With ωB97X-D3(BJ), we obtain for gaseous tBu-dad⁺ (doublet, cation of: 1,4-di-tert-butyl-1,4-diazabutadiene) (remark: the ion is at best metastable) a zero-point energy correction of 7.812 eV. With ωB97X-D3(BJ), we obtain for gaseous Rh(acac)(cod) (name: (acetylacetonato)(1,5-cyclooctadiene)rhodium) a zero-point energy correction of 8.148 eV. With ωB97X-D3(BJ), we obtain for gaseous WF5Cl⁻ (doublet, anion of: chloropentafluorotungsten) a zero-point energy correction of 0.298 eV and a maximum harmonic wavenumber ν̃_max of 687 cm⁻¹. With ωB97X-D3(BJ), we obtain for gaseous Se(OH)⁺ (triplet, cation of: hydroxoselenium) a zero-point energy correction of 0.337 eV. Calculations on gaseous ZrCpBr2⁺ (singlet, cation of: dibromo(cyclopentadienyl)zirconium) with ωB97X-D3(BJ) yield a zero-point energy correction of 2.376 eV. With ωB97X-D3(BJ), we obtain for gaseous SiI(OMe)⁻ (doublet, anion of: iodo(methoxo)silicon) a zero-point energy correction of 1.160 eV, a min. harmonic vib. freq. of 93 cm⁻¹ and a maximum harmonic wavenumber ν̃_max of 3073 cm⁻¹. With ωB97X-D3(BJ), we obtain for gaseous GaH2(OtBu) (name: (tert-butoxo)dihydridogallium) a zero-point energy correction of 3.813 eV. With ωB97X-D3(BJ), we obtain for gaseous Hdmae (name: 2-dimethylaminoethanol) a zero-point energy correction of 4.236 eV. With ωB97X-D3(BJ), we obtain for gaseous GaCpMe (name: (cyclopentadienyl)(methyl)gallium) a zero-point energy correction of 3.229 eV. Calculations on gaseous RuMe (name: methylruthenium) with ωB97X-D3(BJ) yield a zero-point energy correction of 0.926 eV, a min. harmonic vib. freq. of 521 cm⁻¹ and a maximum harmonic wavenumber ν̃_max of 3086 cm⁻¹. With ωB97X-D3(BJ), we obtain for gaseous Ir(C5Me5)(C2H4)2⁻ (doublet, anion of: bis(ethylene)(pentamethylcyclopentadienyl)iridium) (remark: more diffuse functions might bind the anion more; the ion is at best metastable) a zero-point energy correction of 8.952 eV. With ωB97X-D3(BJ), we obtain for gaseous PI2 (name: phosphorus diiodide) a zero-point energy correction of 0.053 eV. Calculations on gaseous SiHMeCl (name: chlorohydrido(methyl)silicon) with ωB97X-D3(BJ) yield a zero-point energy correction of 1.261 eV, a min. harmonic vib. freq. of 152 cm⁻¹ and a maximum harmonic wavenumber ν̃_max of 3160 cm⁻¹. Calculations on gaseous RhOI⁺ (quartet, cation of: iodooxorhodium) with ωB97X-D3(BJ) (remark: a ground state's spin is unsure) yield a zero-point energy correction of 0.085 eV. With ωB97X-D3(BJ), we obtain for gaseous Se2 (name: diselenium) a zero-point energy correction of 0.027 eV and a vibrational frequency (harmonic) of 432 cm⁻¹. Calculations on gaseous Os(OH)3⁺ (triplet, cation of: trihydroxoosmium) with ωB97X-D3(BJ) yield a zero-point energy correction of 1.107 eV, a min. harmonic vib. freq. of 182 cm⁻¹ and a maximum harmonic wavenumber ν̃_max of 3747 cm⁻¹. Calculations on gaseous GeHBr2⁻ (singlet, anion of: dibromogermyl radical) with ωB97X-D3(BJ) yield a zero-point energy correction of 0.231 eV. Calculations on gaseous Ru(iPrCp) (name: (isopropylcyclopentadienyl)ruthenium) with ωB97X-D3(BJ) yield a zero-point energy correction of 4.570 eV. Calculations on gaseous GaMe2I (name: iododimethylgallium) with ωB97X-D3(BJ) yield a zero-point energy correction of 1.980 eV. Calculations on gaseous PH2(CF3)⁻ (doublet, anion of: (trifluoromethyl)phosphine) with ωB97X-D3(BJ) (remark: the ion is at best metastable) yield a zero-point energy correction of 0.740 eV, a min. harmonic vib. freq. of 61 cm⁻¹ and a maximum harmonic wavenumber ν̃_max of 2414 cm⁻¹. Calculations on gaseous SeO(OH)⁻ (singlet, anion of: hydroxooxoselenium) with ωB97X-D3(BJ) yield a zero-point energy correction of 0.425 eV. With ωB97X-D3(BJ), we obtain for gaseous SnHI2⁻ (singlet, anion of: hydridodiiodotin) a zero-point energy correction of 0.195 eV. With ωB97X-D3(BJ), we obtain for gaseous Nb(NtBu)F2⁻ (singlet, anion of: (tert-butylimido)difluoroniobium) a zero-point energy correction of 3.527 eV. Calculations on gaseous AuMe(PMe3) (name: methyl(trimethylphosphine)gold) with ωB97X-D3(BJ) yield a zero-point energy correction of 4.111 eV. Calculations on gaseous CH2FI⁺ (doublet, cation of: fluoroiodomethane) with ωB97X-D3(BJ) yield a zero-point energy correction of 0.801 eV, a min. harmonic vib. freq. of 252 cm⁻¹ and a maximum harmonic wavenumber ν̃_max of 3164 cm⁻¹. With ωB97X-D3(BJ), we obtain for gaseous Ni(OMe)2⁻ (doublet, anion of: dimethoxonickel) a zero-point energy correction of 2.192 eV. With ωB97X-D3(BJ), we obtain for gaseous BH3(AsH3)⁻ (doublet, in loosely held pieces, anion of: (arsine)trihydridoboron) a zero-point energy correction of 1.315 eV, a min. harmonic vib. freq. of 30 cm⁻¹ and a maximum harmonic wavenumber ν̃_max of 2352 cm⁻¹. With ωB97X-D3(BJ), we obtain for gaseous AlMe(NCO) (name: (isocyanato)(methyl)aluminium) a zero-point energy correction of 1.331 eV, a min. harmonic vib. freq. of 64 cm⁻¹ and a maximum harmonic wavenumber ν̃_max of 3160 cm⁻¹. Calculations on gaseous ScCl3(NCMe)⁺ (doublet, cation of: (acetonitrile)trichloroscandium) with ωB97X-D3(BJ) yield a zero-point energy correction of 1.385 eV. Calculations on gaseous HfF2(NH2)⁺ (singlet, cation of: amidodifluorohafnium) with ωB97X-D3(BJ) yield a zero-point energy correction of 0.801 eV, a min. harmonic vib. freq. of 100 cm⁻¹ and a maximum harmonic wavenumber ν̃_max of 3593 cm⁻¹. With ωB97X-D3(BJ), we obtain for gaseous SnF(NH2)2 (name: diamidofluorotin) a zero-point energy correction of 1.411 eV, a min. harmonic vib. freq. of 46 cm⁻¹ and a maximum harmonic wavenumber ν̃_max of 3635 cm⁻¹. Calculations on gaseous NiCl2(OH2) (name: aquadichloronickel) with ωB97X-D3(BJ) yield a zero-point energy correction of 0.752 eV, a min. harmonic vib. freq. of 69 cm⁻¹ and a maximum harmonic wavenumber ν̃_max of 3903 cm⁻¹.